Computed values

tetragonal Ni2YbGe2 (I4/mmm, tetragonal), uniaxial strain ∥ [001]: +1.5% by DFT (r2SCAN) -> average transverse strain -0.496 %
TlSe-type InGaSe2 (I4/mcm), +1.6% uniaxial strain along [110] by DFT (r2SCAN) -> average transverse strain -0.390 %